We ran r2SCAN+rVV10 with HSE06 band edges on β-Ag$_2$MoO$_4$(110) grown on cubic ZnSe$_2$(110) and found that its band offset VBM(Ag$_2$MoO$_4$) − VBM(ZnSe$_2$) is -1.45 eV and its band offset CBM(Ag$_2$MoO$_4$) − CBM(ZnSe$_2$) is 0.39 eV.

We ran r2SCAN+rVV10 with HSE06 band edges on hexagonal MoSe$_2$(0001) grown on hexagonal InGaO$_3$(0001) and found that its band offset VBM(MoSe$_2$) − VBM(InGaO$_3$) is 2.41 eV and its band offset CBM(MoSe$_2$) − CBM(InGaO$_3$) is 0.52 eV.

We ran r2SCAN+rVV10 on cubic ZnSe(110) grown on tetragonal ZnSiAs$_2$(110) (remark: not checked against measurements) and found that its band offset VBM(ZnSe) − VBM(ZnSiAs$_2$) is -0.79 eV and its band offset CBM(ZnSe) − CBM(ZnSiAs$_2$) is -0.35 eV.

We ran r2SCAN+rVV10 with HSE06 band edges on zircon-type ZrSiO$_4$(100) grown on hexagonal InGaO$_3$(0001) and found that its band offset VBM(ZrSiO$_4$) − VBM(InGaO$_3$) is 0.28 eV and its band offset CBM(ZrSiO$_4$) − CBM(InGaO$_3$) is 3.47 eV.

We ran r2SCAN+rVV10 with dielectric-dependent hybrid r2SCAN band edges on I-42d CuAlTe2(103) on I-42d AgAlSe2(103), fit 3 (remark: not checked against measurements) and found that its band offset VBM(CuAlTe$_2$) − VBM(AgAlSe$_2$) is 1.24 eV and its band offset CBM(CuAlTe$_2$) − CBM(AgAlSe$_2$) is 0.70 eV.

We ran HSE06 on I-42d AgInS2(101) on I-42d CuInSe2(101) (remark: not checked against measurements) and found that its band offset VBM(AgInS$_2$) − VBM(CuInSe$_2$) is -0.73 eV and its band offset CBM(AgInS$_2$) − CBM(CuInSe$_2$) is -0.01 eV.

We ran r2SCAN+rVV10 with HSE06 band edges on tetragonal LaCuOSe(100) grown on hexagonal BaAgP(11$\bar{2}$0) and found that its band offset VBM(LaCuOSe) − VBM(BaAgP) is -0.96 eV and its band offset CBM(LaCuOSe) − CBM(BaAgP) is 0.93 eV.

We ran r2SCAN+rVV10 with HSE06 band edges on monoclinic Te$_2$O$_5$(100) grown on hexagonal BN(0001) and found that its band offset VBM(Te$_2$O$_5$) − VBM(BN) is -2.36 eV and its band offset CBM(Te$_2$O$_5$) − CBM(BN) is -4.54 eV.

When tetragonal Li$_2$CN$_2$(100) grown on tetragonal SnO$_2$(110) is calculated with r2SCAN+rVV10 with HSE06 band edges, the band offset VBM(Li$_2$CN$_2$) − VBM(SnO$_2$) is 1.88 eV and the band offset CBM(Li$_2$CN$_2$) − CBM(SnO$_2$) is 3.95 eV.

When cubic PbSe(111) grown on tetragonal TeO$_2$(110) is calculated with r2SCAN+rVV10 with HSE06 band edges, the band offset VBM(PbSe) − VBM(TeO$_2$) is 2.25 eV.

We ran r2SCAN+rVV10 with HSE06 band edges on P63mc AlN(10-10) on P3121 Te(10-10) and found that its band offset VBM(AlN) − VBM(Te) is -1.98 eV and its band offset CBM(AlN) − CBM(Te) is 3.25 eV.

When cubic BaZrO$_3$(110) grown on monoclinic PbTi$_3$O$_7$(100) is calculated with r2SCAN+rVV10 with HSE06 band edges, the band offset VBM(BaZrO$_3$) − VBM(PbTi$_3$O$_7$) is -0.98 eV and the band offset CBM(BaZrO$_3$) − CBM(PbTi$_3$O$_7$) is 0.41 eV.